| compound | case | functional | remark | result |
|---|---|---|---|---|
| an NbOI2-type monolayer of NbOBr2 | at +1% biaxial strain, uniform polarization reversal at fixed lattice, at the transition state | r2SCAN+rVV10 | not checked against measurements | shortest Nb-O distance (Nb with 6 neighbors) 1.81 Å; longest Nb-O distance (Nb with 6 neighbors) 2.10 Å; shortest Nb-Br distance (Nb with 6 neighbors) 2.59 Å; longest Nb-Br distance (Nb with 6 neighbors) 2.69 Å |
| gaseous Nb(OH)3⁻ | doublet, anion of: trihydroxoniobium | ωB97X-D3(BJ) | - | shortest Nb-O distance (center to ligand) 1.939 Å; longest Nb-O distance (center to ligand) 1.963 Å; smallest O-Nb-O angle 109 degrees; largest O-Nb-O angle 130 degrees |